| Formula | Symmetry | System | Theory | Remark | Result |
|---|---|---|---|---|---|
| wurtzite-derived Zn2PN3 | - | - | r2SCAN+rVV10 | - | shear modulus μ 104 GPa; E-modulus 266 GPa |
| Er2Fe3Ga | R-3m, no. 166 | - | r²SCAN | - | D_calc 9.52 g/cm3; energy relative to competing phases 74 meV/atom; electronic DOS g(EF) 0.64 per eV per atom |
| InSbTe4 | C2/m, no. 12 | - | vdW-DF-cx | - | D_calc 6.80 g/cm3; electronic DOS g(EF) 0.61 per eV per atom |
| Sc4SeS5 | C2/m | - | Boltzmann equation in r2SCAN | - | proportion of κL due to wave-like phonon tunnelling at 300 K (Boltzmann equation, r2SCAN) 4.00 %; lattice thermal conductivity anisotropy ratio κ_max/κ_min at 300 K (BTE, r2SCAN) 3.07; smallest principal value of the lattice thermal conductivity tensor at 300 K from the Boltzmann transport equation with r²SCAN 2.70 W/mK; mean phonon Γ/ω at 300 K (r2SCAN BTE) 1.40 %; orientationally averaged κ_lat at 300 K from r2SCAN 5.23 W/mK |
| CuMn3Br8 | C2/m, no. 12 | - | r2SCAN+rVV10 | the magnetic order is undecided | highest magnetic moment on any atom 4.45 Bohr magnetons; magnetization 0.22 T; energy gain of the FM state over the most stable alternative spin configuration -8 meV per magnetic atom |
| ZnGaAsTe | R3m | - | HSE06+D3 | - | theoretical band gap 0.90 eV |
| NdGeSi | Imma, no. 74 | - | r²SCAN | - | bandwidth of hyperbolic dispersion 0.00 eV; C* (CIE L*C*h) 4; L* 81; a* (redness/greenness) 1; b* (yellowness/blueness) 4; minimum plasma energy over polarizations 3.99 eV |
| Ca5Al2 | R-3m | - | r²SCAN | - | formation energy -0.16 eV/atom |
| PbCu2CdTe3S | Cm, no. 8 | (100)-oriented surface | r2SCAN+rVV10 | - | surface energy σ 0.42 J m-2 |
| Te2SeO7 | Pmn2_1, no. 31 | - | Boltzmann equation in r2SCAN+rVV10 | - | proportion of κL due to wave-like phonon tunnelling at 300 K (Boltzmann equation, r2SCAN) 15.11 %; smallest principal value of the lattice thermal conductivity tensor at 300 K from r²SCAN with van der Waals interactions 1.31 W/mK; mean relative phonon linewidth at 300 K (dispersion-corrected r2SCAN) 2.8 %; average κL at 300 K (BTE, r2SCAN) 1.63 W/mK |
| Cu2Se3 | Fdd2 | - | B3LYP | - | volume per atom 24.9 Å³ per atom |
| In4AsP3 | Amm2, no. 38 | - | HSE06 | - | theoretical band gap 1.11 eV |